{"compound": "Al- and Ta-codoped o-ZrO₂ (Pca2₁), Al at 3.12% and Ta at 3.12% of the cation sublattice", "system": "zero external stress, one special quasi-random Zr₃₀AlTaO₆₄ cell, domain-wall-free switching with interchange of the spacer and polar layers", "method": "HSE06 on r2SCAN+rVV10 geometries", "remark": "not checked against measurements; the band's highest image may be no saddle; may be too low, as this method's own top may lie elsewhere; another path to the same state is lower", "ferroelectric switching energy barrier [meV per formula unit]": 26.9}
{"compound": "Ca-substituted wurtzite ZnO (33.3% cation-site substitution)", "system": "σ = 0, Zn₃₂Ca₁₆O₄₈ SQS (one configuration), homogeneous P reversal, wurtzite → h-BN-like → inverted wurtzite", "method": "GGA-PBEsol", "remark": "not checked against measurements", "ferroelectric switching energy barrier [meV per formula unit]": 59.2, "E_reversed − E_initial (dopants fixed in place) [meV per formula unit]": -0.8, "spontaneous polarisation along c, taken as half the switched charge [μC/cm2]": 66.8}
{"compound": "Pca2₁ HfO₂ with 6.25% Ba on cation sites, compensated by vacancies on 3.12% of O sites", "system": "zero stress, single Hf₃₀Ba₂O₆₂ SQS, homogeneous polarization switching via Pbcm, O ions crossing the cation planes", "method": "GGA-PBEsol", "remark": "not checked against measurements", "ferroelectric switching energy barrier [meV per formula unit]": 137.7, "E_reversed − E_initial (dopants fixed in place) [meV per formula unit]": 0.0, "spontaneous polarisation along c, taken as half the switched charge [μC/cm2]": 61.6}
{"compound": "polar orthorhombic (Pca21) ZrO2 with Ge on 6.25% of the cation sites, with the dopants filling adjacent cation planes in turn, normal to the polar phase's b axis", "system": "stress-free, Zr30Ge2O64 cell, uniform polarization reversal with oxygen crossing the cation planes, through Pbcm", "method": "r2SCAN+rVV10", "remark": "not checked against measurements", "ferroelectric switching energy barrier [meV per formula unit]": 180.3, "E_reversed − E_initial (dopants fixed in place) [meV per formula unit]": 16.3, "spontaneous polarisation along c, taken as half the switched charge [μC/cm2]": 75.9}
{"compound": "layer-ordered wurtzite AlN with Sc on 33.3% of cation sites, filling one basal plane after the next adjacent one", "system": "stress-free conditions, Al₃₂Sc₁₆N₄₈ computational cell, 48 formula units reversing polarization by the lowest-barrier unconstrained path located", "method": "HSE06 on r2SCAN+rVV10 geometries", "remark": "not checked against measurements", "ferroelectric switching energy barrier [meV per formula unit]": 55.8}
{"compound": "Pca2₁ Hf₀.₅Zr₀.₅O₂ with 6.25% Y on cation sites, compensated by vacancies on 1.56% of O sites", "system": "uniform switching with polar-spacer interchange, (111) film, ε_biax = -3%, one quasirandom Hf₁₅Zr₁₅Y₂O₆₃ cell", "method": "LDA", "remark": "not checked against measurements", "ferroelectric switching energy barrier [meV per formula unit]": 34.2, "E_reversed − E_initial (dopants fixed in place) [meV per formula unit]": 22.2, "spontaneous polarisation along c, taken as half the switched charge [μC/cm2]": 55.6}
{"compound": "Pca2₁ Hf₀.₅Zr₀.₅O₂ with 3.12% Mg on cation sites, compensated by vacancies on 1.56% of O sites", "system": "uniform switching with polar-spacer interchange, (001) film, ε_biax = 0%, one quasirandom Zr₁₆Hf₁₅MgO₆₃ cell", "method": "HSE06 on r2SCAN+rVV10 geometries", "remark": "not checked against measurements", "ferroelectric switching energy barrier [meV per formula unit]": 48.2}
{"compound": "polar orthorhombic (Pca21) ZrO2 with Nb on 12.5% of the cation sites and compensating vacancies on 3.12% of the cation sites", "system": "stress-free, one quasi-random Zr27Nb4O64 cell, uniform polarization reversal with oxygen crossing the cation planes, through Pbcm", "method": "GGA-PBEsol", "remark": "not checked against measurements", "ferroelectric switching energy barrier [meV per formula unit]": 136.2, "E_reversed − E_initial (dopants fixed in place) [meV per formula unit]": 0.9, "spontaneous polarisation along c, taken as half the switched charge [μC/cm2]": 66.4}
{"compound": "HfO₂ (Pca2₁) doped with Sn at 18.8% of the cation sublattice", "system": "zero external stress, one special quasi-random Hf₂₆Sn₆O₆₄ cell, domain-wall-free switching with interchange of the spacer and polar layers", "method": "GGA-PBEsol", "remark": "not checked against measurements", "ferroelectric switching energy barrier [meV per formula unit]": 30.2, "E_reversed − E_initial (dopants fixed in place) [meV per formula unit]": -1.9, "spontaneous polarisation along c, taken as half the switched charge [μC/cm2]": 47.1}
{"compound": "La-substituted wurtzite GaN (8.33% cation-site substitution)", "system": "zero stress, single Ga₄₄La₄N₄₈ SQS, lowest-energy unconstrained switching path found, 48 f.u. reversed", "method": "r²SCAN", "remark": "not checked against measurements", "ferroelectric switching energy barrier [meV per formula unit]": 82.0}
{"compound": "AlN (wurtzite), Hf content 12.5% of cation sites, compensating cation vacancies 4.17% of cation sites", "system": "σ = 0, Al₄₀Hf₆N₄₈ SQS (one configuration), homogeneous P reversal, wurtzite → h-BN-like → inverted wurtzite", "method": "r²SCAN", "remark": "not checked against measurements", "ferroelectric switching energy barrier [meV per formula unit]": 148.2, "E_reversed − E_initial (dopants fixed in place) [meV per formula unit]": 3.5, "spontaneous polarisation along c, taken as half the switched charge [μC/cm2]": 118.4}
{"compound": "wurtzite AlN with Gd on 25% of the cation sites", "system": "stress-free, one quasi-random Al36Gd12N48 cell, uniform polarization reversal through the layered hexagonal structure", "method": "HSE06 on r2SCAN+rVV10 geometries", "remark": "not checked against measurements", "ferroelectric switching energy barrier [meV per formula unit]": 272.4}
{"compound": "Hf₀.₅Zr₀.₅O₂ (Pca2₁) doped with Ge at 6.25% of the cation sublattice", "system": "(001) layer under equibiaxial strain of +1%, one Hf₁₅Zr₁₅Ge₂O₆₄ special quasi-random cell, domain-wall-free switching through Pbcm with oxygen displaced across the cation layers", "method": "r²SCAN", "remark": "not checked against measurements", "ferroelectric switching energy barrier [meV per formula unit]": 205.0, "E_reversed − E_initial (dopants fixed in place) [meV per formula unit]": -0.8, "spontaneous polarisation along c, taken as half the switched charge [μC/cm2]": 81.6}
{"compound": "wurtzite AlN with Ca on 16.7% of the cation sites and Zr on 16.7% of the cation sites", "system": "stress-free, one quasi-random Al32Ca8Zr8N48 cell, lowest unconstrained path found for polarization reversal in 48 formula units", "method": "GGA-PBEsol", "remark": "not checked against measurements", "ferroelectric switching energy barrier [meV per formula unit]": 34.3}
{"compound": "polar orthorhombic (Pca21) HfO2 with Ce on 6.25% of the cation sites, with the dopants filling adjacent cation planes in turn, normal to the polar phase's c axis", "system": "stress-free, Hf30Ce2O64 cell, uniform polarization reversal with the polar and spacer layers swapping roles", "method": "HSE06 on r2SCAN+rVV10 geometries", "remark": "not checked against measurements; may be too low, as this method's own top may lie elsewhere; another path to the same state is lower", "ferroelectric switching energy barrier [meV per formula unit]": 39.3}
{"compound": "Pca2₁ HfO₂ with 6.25% Sm on cation sites, compensated by vacancies on 1.56% of O sites", "system": "zero external stress, one special quasi-random Hf₃₀Sm₂O₆₃ cell, domain-wall-free switching with interchange of the spacer and polar layers", "method": "HSE06 on r2SCAN+rVV10 geometries", "remark": "not checked against measurements; may be too low, as this method's own top may lie elsewhere; another path to the same state is lower", "ferroelectric switching energy barrier [meV per formula unit]": 50.1}
{"compound": "o-HfO₂ (Pca2₁, polar)", "system": "coherent (nucleation-free) switching via the tetragonal phase, (011) film, +3% biaxial strain", "method": "r2SCAN+rVV10", "remark": "not checked against measurements; the tetragonal structure is distorted", "ferroelectric switching energy barrier [meV per formula unit]": 61.4, "spontaneous polarisation along c, taken as half the switched charge [μC/cm2]": 43.8, "out-of-plane spontaneous polarization [μC/cm2]": 30.0}
{"compound": "La-substituted wurtzite GaN (16.7% cation-site substitution)", "system": "(0001) epitaxial film, -2% biaxial strain, alloy modeled by one Ga₄₀La₈N₄₈ SQS, polarization reversal of 48 formula units along the lowest path found without constraints", "method": "GGA-PBEsol", "remark": "not checked against measurements", "ferroelectric switching energy barrier [meV per formula unit]": 66.6}
{"compound": "wurtzite GaN with Gd on 16.7% of the cation sites", "system": "(0001) film at -1% biaxial strain, one quasi-random Ga40Gd8N48 cell, uniform polarization reversal through the layered hexagonal structure", "method": "HSE06 on r2SCAN+rVV10 geometries", "remark": "not checked against measurements", "ferroelectric switching energy barrier [meV per formula unit]": 496.4}
{"compound": "wurtzite ZnO with Mg on 33.3% of the cation sites", "system": "stress-free, one quasi-random Zn32Mg16O48 cell, uniform polarization reversal through the layered hexagonal structure", "method": "HSE06 on r2SCAN+rVV10 geometries", "remark": "not checked against measurements", "ferroelectric switching energy barrier [meV per formula unit]": 70.0}
{"compound": "HfO₂ (Pca2₁) doped with Si at 6.25% of the cation sublattice", "system": "Hf₃₀Si₂O₆₄ SQS (one configuration), (111) film strained biaxially by +2%, collective polarization reversal, o-t-o path", "method": "GGA-PBEsol", "remark": "not checked against measurements; the polar phase is strongly distorted; the tetragonal structure is distorted", "ferroelectric switching energy barrier [meV per formula unit]": 15.5, "E_reversed − E_initial (dopants fixed in place) [meV per formula unit]": 5.6, "spontaneous polarisation along c, taken as half the switched charge [μC/cm2]": 34.5}
{"compound": "Pca2₁ Hf₀.₅Zr₀.₅O₂ with 6.25% Ta on cation sites and 3.12% N on anion sites", "system": "zero stress, single Hf₁₅Zr₁₅Ta₂O₆₂N₂ SQS, homogeneous polarization switching via Pbcm, O ions crossing the cation planes", "method": "LDA", "remark": "not checked against measurements", "ferroelectric switching energy barrier [meV per formula unit]": 150.6, "E_reversed − E_initial (dopants fixed in place) [meV per formula unit]": 5.5, "spontaneous polarisation along c, taken as half the switched charge [μC/cm2]": 66.7}
{"compound": "polar orthorhombic (Pca21) HfO2 with Zr on 25% of the cation sites, with the dopants filling adjacent cation planes in turn, normal to the polar phase's b axis", "system": "stress-free, Hf24Zr8O64 cell, uniform polarization reversal through the tetragonal structure", "method": "r²SCAN", "remark": "not checked against measurements", "ferroelectric switching energy barrier [meV per formula unit]": 72.8, "E_reversed − E_initial (dopants fixed in place) [meV per formula unit]": -0.1, "spontaneous polarisation along c, taken as half the switched charge [μC/cm2]": 52.1}
{"compound": "wurtzite AlN with 25% Sc on the cation sublattice, the Sc atoms occupying only every other basal plane", "system": "stress-free conditions, Al₃₆Sc₁₂N₄₈ computational cell, 48 formula units reversing polarization by the lowest-barrier unconstrained path located", "method": "r²SCAN", "remark": "not checked against measurements", "ferroelectric switching energy barrier [meV per formula unit]": 75.3}
{"compound": "polar orthorhombic (Pca21) ZrO2 with Ce on 12.5% of the cation sites, with the dopants filling adjacent cation planes in turn, normal to the polar phase's b axis", "system": "stress-free, Zr28Ce4O64 cell, uniform polarization reversal through the tetragonal structure", "method": "GGA-PBEsol", "remark": "not checked against measurements", "ferroelectric switching energy barrier [meV per formula unit]": 19.0, "E_reversed − E_initial (dopants fixed in place) [meV per formula unit]": -0.2, "spontaneous polarisation along c, taken as half the switched charge [μC/cm2]": 46.3}
{"compound": "wurtzite Al0.75Sc0.25N with Ca on 6.25% of the cation sites and compensating vacancies on 2.08% of the N sites", "system": "stress-free, one quasi-random Al33Sc12Ca3N47 cell, uniform polarization reversal through the layered hexagonal structure", "method": "r2SCAN+rVV10", "remark": "not checked against measurements", "ferroelectric switching energy barrier [meV per formula unit]": 88.1, "E_reversed − E_initial (dopants fixed in place) [meV per formula unit]": 16.3, "spontaneous polarisation along c, taken as half the switched charge [μC/cm2]": 101.4}
{"compound": "polar orthorhombic (Pca21) ZrO2 with Y on 6.25% of the cation sites, Sc on 6.25% of the cation sites and compensating vacancies on 3.12% of the O sites", "system": "stress-free, one quasi-random Zr28Y2Sc2O62 cell, lowest unconstrained path found for polarization reversal in 32 formula units", "method": "GGA-PBEsol", "remark": "not checked against measurements; a more distorted form of the stress-free polar phase is lower", "ferroelectric switching energy barrier [meV per formula unit]": 19.3}
{"compound": "polar orthorhombic (Pca21) Hf0.5Zr0.5O2 with Ca on 3.12% of the cation sites, compensating vacancies on 1.56% of the O sites and uncompensated vacancies on 1.56% of the O sites", "system": "stress-free, one quasi-random Zr16Hf15CaO62 cell, lowest unconstrained path found for polarization reversal in 32 formula units", "method": "LDA", "remark": "not checked against measurements; the saddle is unconfirmed; a path that begins at a vacancy wasn't tried", "ferroelectric switching energy barrier [meV per formula unit]": 38.9}
{"compound": "Sc- and Ta-codoped o-Hf₀.₅Zr₀.₅O₂ (Pca2₁), Sc at 6.25% and Ta at 6.25% of the cation sublattice", "system": "cell relaxed to zero stress, single Hf₁₄Zr₁₄Sc₂Ta₂O₆₄ SQS, all units switched together via the tetragonal structure", "method": "r²SCAN", "remark": "not checked against measurements", "ferroelectric switching energy barrier [meV per formula unit]": 61.4, "E_reversed − E_initial (dopants fixed in place) [meV per formula unit]": -1.1, "spontaneous polarisation along c, taken as half the switched charge [μC/cm2]": 52.1}
{"compound": "Al₀.₆₇Sc₀.₃₃N (wurtzite), Ti content 6.25% of cation sites, compensating cation vacancies 2.08% of cation sites", "system": "zero stress, single Al₂₈Sc₁₆Ti₃N₄₈ SQS, lowest-energy unconstrained switching path found, 48 f.u. reversed", "method": "r2SCAN+rVV10", "remark": "not checked against measurements", "ferroelectric switching energy barrier [meV per formula unit]": 33.9}
{"compound": "wurtzite AlN with Sc on 16.7% of the cation sites, with the dopants filling adjacent basal planes in turn", "system": "stress-free, Al40Sc8N48 cell, lowest unconstrained path found for polarization reversal in 48 formula units", "method": "r²SCAN", "remark": "not checked against measurements", "ferroelectric switching energy barrier [meV per formula unit]": 74.8}
{"compound": "Pca2₁ ZrO₂ with 3.12% Sr on cation sites, compensated by vacancies on 1.56% of O sites", "system": "(001) epitaxial film, +1% biaxial strain, alloy modeled by one Zr₃₁SrO₆₃ SQS, polarization reversal of 32 formula units along the lowest path found without constraints", "method": "r²SCAN", "remark": "not checked against measurements", "ferroelectric switching energy barrier [meV per formula unit]": 23.8}